CrCs3LiO4 (C2/c) by r2SCAN => magnetic moment 0.22 μB/atom
AlGa3O6 (Cm), (001) biaxial strain, ε = -0.5% by SevenNet-l3i5 (machine-learned potential) => energy relative to the unstrained cell 0.537 meV/atom, mean in-plane stress, positive in tension -1.631 GPa